Computed values

intermetallic Fe3RuIr4 in Pmma / r²SCAN / average Bader volume per Fe atom: 9.5 Å³ / average Bader volume per Ru atom: 13.2 Å³ / average Bader volume per Ir atom: 16.4 Å³
intermetallic ScCoPtGa in F-43m / r²SCAN / average Bader volume per Sc atom: 9.5 Å³ / average Bader volume per Co atom: 14.1 Å³ / average Bader volume per Pt atom: 22.6 Å³ / average Bader volume per Ga atom: 13.5 Å³
Sc2Pt2In in P4/mbm / r²SCAN / average Bader volume per Sc atom: 10.5 Å³ / average Bader volume per Pt atom: 25.5 Å³ / average Bader volume per In atom: 23.1 Å³
Yb6TeO12 in R-3 / r²SCAN / average Bader volume per Yb atom: 12.2 Å³ / average Bader volume per Te atom: 8.7 Å³ / average Bader volume per O atom: 13.6 Å³
barium iron oxide (Ba2Fe6O11) in Pnnm / r2SCAN+U / average Bader volume per Ba atom: 25.0 Å³ / average Bader volume per Fe atom: 8.9 Å³ / average Bader volume per O atom: 14.9 Å³
intermetallic YSc2Zn3 in P4/mmm / r²SCAN / average Bader volume per Y atom: 17.2 Å³ / average Bader volume per Sc atom: 12.5 Å³ / average Bader volume per Zn atom: 25.5 Å³
magnesium cobalt antimonide (MgCoSb) in R-3m / r²SCAN / average Bader volume per Mg atom: 6.0 Å³ / average Bader volume per Co atom: 15.9 Å³ / average Bader volume per Sb atom: 32.1 Å³
SrRh2SnSb in P4/nmm / r²SCAN / average Bader volume per Sr atom: 18.8 Å³ / average Bader volume per Rh atom: 23.1 Å³ / average Bader volume per Sn atom: 22.9 Å³ / average Bader volume per Sb atom: 23.3 Å³